Calculated properties

At the mBEEF level, the (100) surface plane of tetragonal Pd<sub>2</sub>SrP<sub>4</sub> [No. 139] (6.9 Å slab) shows a theoretical band gap of 0.0 eV.
According to r2SCAN+SOC, the (11-20) surface plane of trigonal InCdTlBr<sub>6</sub> [No. 149] (14.0 Å slab) has an ionization potential (IP) of 7.3 eV.
At the vdW-DF3-opt2 level, Re<sub>Li</sub> in LiNbO3-type TaLiO<sub>3</sub> (sublattice concentration 1/8) (remark: doubtful: it includes the strain energy of another functional's geometry) shows a substitutional energy of 5.3 eV.
According to PET-OMAD-S (machine-learned potential), tetragonal MoNb [No. 129] (remark: without LO-TO splitting) has a highest optical phonon frequency at Γ of 249 cm-1.
According to PBEsol, monoclinic PuNaKCl<sub>6</sub> [No. 8] (remark: doubtful) has an effective mass of electrons of 5.15 m0.
According to LDA, Va<sub>S</sub><sup>0</sup> in orthorhombic MoSSe [No. 51] (24-atom supercell, referenced to the pure elements) (remark: doubtful: it includes the strain energy of another functional's geometry) has a formation enthalpy of 3.6 eV.
At the N12 level, orthorhombic Ni<sub>2</sub>CaO<sub>5</sub> [No. 59] (remark: doubtful: it includes the strain energy of another functional's geometry) shows an E<sub>f</sub> of -1.1 eV/atom.
According to vdW-DF-cx, orthorhombic Cd<sub>4</sub>Pt<sub>4</sub>La<sub>3</sub> [No. 71] has a DOS within ~0.4 eV of E<sub>F</sub> of 0.549 states/eV per atom.
At the r2SCAN+SOC level, the (110) surface of Ti2Te [I4/mmm] (12.3 Å film) shows an E<sub>vac</sub> − E<sub>F</sub> of 3.6 eV.
At the HSE06 level, Ta4Sn8Pt4PSe31 [P3m1] shows a DOS within ~0.4 eV of E<sub>F</sub> of 0.200 states/eV per atom.
At the r2SCAN level, BaPbTa15O32 [R3] shows a V/N of 13 Å³ per atom.
At the HSE06 level, Co<sub>Cr</sub> (4-fold site) in monoclinic Cr<sub>2</sub>Ca<sub>2</sub>O<sub>5</sub> [No. 8] (sublattice concentration 1/8) (remark: not the ground state) shows a theoretical largest energy gap near the Fermi level of 2.419 eV, a theoretical electronic gap between occupied and empty levels of 2.419 eV, a total spin magnetic moment of the cell of 23 μB and a largest atomic spin magnetic moment of 2.549 μB.
At the HSE06 level, the (100) surface plane of tetragonal In<sub>8</sub>Sr [No. 139] (4.9 Å slab) (remark: doubtful: it includes the strain energy of another functional's geometry) shows a surface energy per unit area of 0.5 J/m^2.
According to LDA, rhombohedral Ba<sub>4</sub>N<sub>2</sub>HBr [No. 166] (remark: doubtful: it includes the strain energy of another functional's geometry) has an E<sub>f</sub> of -1.3 eV/atom.
At the PBEsol level, C<sub>N</sub> (site 1 of 3) in monoclinic In<sub>2</sub>Sc<sub>3</sub>YN<sub>6</sub> [No. 5] (sublattice concentration 1/18) shows a substitutional energy of 3.7 eV.
According to PBEsol, the (110) surface plane of tetragonal RuCrNbTa [No. 99] (6.6 Å slab) has a DOS within ~0.2 eV of E<sub>F</sub> of 1.016 states/eV per atom, a spin polarization near E<sub>F</sub> of -24.84 % and a largest atomic spin magnetic moment of 1.395 μB.